At the DFT (r2SCAN) level, NiInZrS3 [P21/m] shows a n(Ni 3d) per atom summed over filled states of 8.8, a Ni 3d-band center vs. EF (occupied states) of -1.94 eV, a n(In 5s) per atom summed over filled states of 1.8, an In 5s-band center vs. EF (occupied states) of -3.40 eV, a n(In 5p) per atom summed over filled states of 1.0 and a n(Zr 4d) per atom summed over filled states of 2.8. At the DFT (r2SCAN) level, BaAgB9O15 [R3c] shows a n(Ag 4d) per atom summed over filled states of 9.9, a DOS-weighted average of E − E_VBM over occupied Ag 4d states of -0.73 eV, a n(Ba 5p) per atom summed over filled states of 6.0, a DOS-weighted average of E − E_VBM over occupied Ba 5p states of -10.97 eV, a n(B 2p) per atom summed over filled states of 1.1 and a DOS-weighted average of E − E_VBM over occupied B 2p states of -5.70 eV. At the DFT (r2SCAN) level, Ag3Au3Ga2 [Cmcm] shows a n(Ga 4p) per atom summed over filled states of 2.5 and a Ga 4p-band center vs. EF (occupied states) of -3.80 eV. According to DFT (r2SCAN), Pd2CuSn [Pmmn] has a n(Pd 4d) per atom summed over filled states of 9.4, a Pd 4d-band center vs. EF (occupied states) of -3.44 eV, a n(Cu 3d) per atom summed over filled states of 9.8, a Cu 3d-band center vs. EF (occupied states) of -2.70 eV, a n(Sn 5s) per atom summed over filled states of 1.4 and a Sn 5s-band center vs. EF (occupied states) of -8.44 eV.